- Sc2O2Te in P-3m1: GGA-PBEsol N(E) within ~0.2 eV of E<sub>F</sub> 0.130 states/eV per atom, Voigt–Reuss–Hill shear modulus 62.64 GPa, VRH-averaged elastic modulus E 160.1 GPa, stiffness matrix element C11 191.6 GPa, stiffness matrix element C12 84.50 GPa, stiffness matrix element C13 80.84 GPa
- tetragonal Ti<sub>2</sub>PdNiZn<sub>2</sub>In<sub>2</sub> in #115: HISS N(E) within ~0.2 eV of E<sub>F</sub> 0.324 states/eV per atom